NiMoNbTa (#216)
functional: r²SCAN
mass density: 11.40 g/cm^3
average nearest-neighbor distance ⟨dNN⟩: 2.726 Å
a-axis length: 6.296 Å
Ni-site bond length averaged over the 8 nearest neighbours: 2.726 Å

In3SbTe2 (Immm)
functional: PET-OMat-S (machine-learned potential)
atomic volume: 30.4 A^3/atom